{"formula": "Ge₂Mg₂P₃Sb", "sg": "C2", "xc": "DFT (PBEsol)", "electron effective mass m* [m₀]": 0.19}
{"formula": "Rb4LiI5", "sg": "R-3m", "xc": "EV93", "electron effective mass m* [m₀]": 0.38}
{"formula": "Rb2AuCl", "sg": "R3m", "xc": "DFT (r2SCAN)", "electron effective mass m* [m₀]": 0.45}
{"formula": "Fr2Rb2Cu3AgTe4", "sg": "Cm", "xc": "SCAN+rVV10", "electron effective mass m* [m₀]": 0.09}
{"formula": "Na2AlGaS4", "sg": "I-4", "xc": "r2SCAN+D3(BJ)", "electron effective mass m* [m₀]": 0.32}
{"formula": "BBiO₄Sr", "sg": "C2/m", "xc": "DFT (r2SCAN)", "remark": "doubtful", "electron effective mass m* [m₀]": 0.80}
{"formula": "MgThBr6", "sg": "P-31m", "xc": "rVV10", "electron effective mass m* [m₀]": 3.88}
{"formula": "AgBi₂K₂Rb₃", "sg": "R3̄m", "xc": "DFT (PBEsol)", "remark": "doubtful: the gap is so narrow that the bands may be inverted", "electron effective mass m* [m₀]": 0.11}
{"formula": "GeSr₂", "sg": "Fm3̄m", "xc": "DFT (LDA)", "remark": "doubtful: the gap is so narrow that the bands may be inverted", "electron effective mass m* [m₀]": 0.57}
{"formula": "Cd₃MgSTe₃", "sg": "P3m1", "xc": "DFT (PBEsol)", "electron effective mass m* [m₀]": 0.11}
{"formula": "BGaLi₂S₄", "sg": "I4̄", "xc": "DFT (PBEsol)", "electron effective mass m* [m₀]": 0.47}
{"formula": "Ca₂HgP₂", "sg": "I4/mmm", "xc": "LAK", "electron effective mass m* [m₀]": 0.67}